{"compound": "InTl2RbBr6", "space_group": "R-3", "method": "r²SCAN+rVV10", "splitting of the top two valence bands [eV]": 0.21}
{"compound": "Rb2Li2ZrTe4", "space_group": "C222", "method": "r²SCAN+rVV10", "splitting of the top two valence bands [eV]": 0.84}
{"compound": "C14H12Br2O6Zn", "space_group": "C2/c", "method": "r²SCAN+rVV10", "splitting of the top two valence bands [eV]": 0.00}
{"compound": "Sn2ScRbF8", "space_group": "P-1", "method": "r²SCAN", "splitting of the top two valence bands [eV]": 1.27}
{"compound": "C12H10Hg", "space_group": "P21/c", "method": "r²SCAN+rVV10", "splitting of the top two valence bands [eV]": 0.00}
{"compound": "BaSbAsO6", "space_group": "P312", "method": "r²SCAN", "splitting of the top two valence bands [eV]": 0.02}
{"compound": "PaCs2TeI5", "space_group": "I4mm", "method": "r²SCAN+rVV10", "splitting of the top two valence bands [eV]": 0.00}
{"compound": "Ba2PtO3", "space_group": "Immm", "method": "r²SCAN", "splitting of the top two valence bands [eV]": 0.29}
{"compound": "HfCu2Cs2S4", "space_group": "C2/m", "method": "r²SCAN", "splitting of the top two valence bands [eV]": 0.33}
{"compound": "RbLa2AgS4", "space_group": "Cmcm", "method": "r²SCAN+rVV10", "splitting of the top two valence bands [eV]": 0.00}
{"compound": "Ti3La4O12", "space_group": "P-1", "method": "r²SCAN", "splitting of the top two valence bands [eV]": 0.03}
{"compound": "RbFr2At3", "space_group": "P-3m1", "method": "r²SCAN+rVV10", "splitting of the top two valence bands [eV]": 0.00}
{"compound": "ScSrLiF6", "space_group": "P-31c", "method": "r²SCAN", "splitting of the top two valence bands [eV]": 0.00}
{"compound": "ZnAgK2Cl5", "space_group": "Cmc2_1", "method": "r²SCAN+rVV10", "splitting of the top two valence bands [eV]": 0.00}
{"compound": "TmPbRbCl6", "space_group": "P312", "method": "r²SCAN+rVV10", "splitting of the top two valence bands [eV]": 0.66}
{"compound": "Ba2KRbBr6", "space_group": "R3", "method": "r²SCAN+rVV10", "splitting of the top two valence bands [eV]": 0.01}